{"formula": "ordered Sc₀.₅In₀.₅N", "sg": "Pmmn", "xc": "vdW-DF3-opt1", "remark": "doubtful: it includes the strain energy of another functional's geometry", "enthalpy of formation [eV per atom]": -1.03}